Simulation summary

With GGA-PBE, we obtain for a neutral Al vacancy (next to 6 Al, 4 Pt and 4 Ru) in Ru2Pt2NiAl5 (space group P4mm) (40-atom cell, from the pure elements) a defect formation energy of 2.98 eV. With GGA-PBE, we obtain for W2MoO9 (space group #65) a unit-cell parameter a of 5.416 Å, a b of 16.25 Å, a lattice parameter c of 3.829 Å, a density of 5.989 g/cm3, a mean distance to the closest neighbouring atom of 1.913 Å and an average distance between W and its 6 nearest neighbours of 1.917 Å. Calculations on Sr2ZrTiO6 (space group #87) with SevenNet-0+D3(BJ) (machine-learned potential) yield a ΔEf of -3.31 eV atom⁻¹. With r2SCAN+rVV10, we obtain for the point defect Cd_Li in lithium chloride (space group #71) (1-in-27 doping, with +1.5% equibiaxial strain parallel to (110)) a total spin magnetic moment of the cell of 1 μ_B and a highest spin moment of any atom of 0.333 μ_B. With DFT-LDA, we obtain for the point defect Sb_Pb (site 2 of 2) in Pb3ZrTi2O9 (space group #25) (sublattice concentration 1/6) a calculated width of the largest electronic gap close to EF of 2.140 eV and a calculated E_LUMO − E_HOMO of 0.000 eV. With SevenNet-l3i5+D3(BJ) (machine-learned potential), we obtain for Sn2PtS4Se2 (space group #12) an incompressibility of 38 GPa. With BLYP+D3, we obtain for CaCdZn2O4 (space group #38) a polycrystalline shear wave velocity of 1.801 km s⁻¹ and a Debye temperature ΘD from the average sound velocity of 244.8 K. Calculations on PbAs2O6 (space group P-31m) with GGA-PBE (remark: doubtful) yield a ΔEf of -1.28 eV atom⁻¹. With GGA-PBE, we obtain for β-tritin tetranitride (space group #176) a unit-cell parameter a of 8.937 Å, a lattice parameter c of 3.470 Å, a density of 5.703 g/cm3, a mean distance to the closest neighbouring atom of 2.051 Å and a smallest interatomic separation of 2.047 Å. When Sn3N4 (γ, spinel, Fd-3m) is measured, the density is 7.42 g/cm³. With GGA-PBE, we obtain for TiTa2Al9 (space group #12) an electronic density of states near the Fermi level (within about 0.4 eV) of 0.267 states/eV per atom. With rVV10, we obtain for a sheet of AgBP2S6 (space group C2) (1 layer) a mean distance to the closest neighbouring atom of 2.059 Å, a thickness between the outermost atoms of 3.645 Å, a unit-cell parameter a of 5.605 Å and a b of 11.90 Å. With GGA-PBEsol, we obtain for the point defect v_Nb^{0} in ordered Ta0.5Nb0.5P (space group #44) (36-atom supercell) a mean outward NN displacement Δr around the defect of -0.043 Å and a maximum host-atom displacement of 0.083 Å. With WC, we obtain for a (010)-oriented HfTaNbC3 surface (space group #44) (9.0 Å thick film) (remark: doubtful: it includes the strain energy of another functional's geometry) a surface energy of 1.82 J/m2. With GGA-PBE, we obtain for the point defect O_i^{0} in PdAu (space group #166) (+1% biaxial strain in the (0001) plane (cubic {111}), 32-atom supercell, Au-rich conditions) (remark: doubtful: it includes the strain energy of another functional's geometry) a defect formation energy of 1.64 eV. Calculations on the (100) surface of Pb3Cd2Te5 (space group C2/m) (12.8 Å film) with GGA-PBEsol yield a surface energy of 0.35 J/m2. With r2SCAN+D3(BJ), we obtain for a film with its surfaces parallel to the (0001) planes of aluminium nitride (~15 Å thick) an E_vac − E_CBM of 1.62 eV.